Calculated properties

* HgZn3S3Se (P3m1), +2% uniaxial strain along [1-100]: MACE-MPA-0 (machine-learned potential) strain energy per atom 1.832 meV per atom, uniaxial stress σ (positive in tension) 1.305 GPa
* HfSe2, sheet, -0.5% biaxial strain in its plane: BLYP CBM depth below vacuum 5.15 eV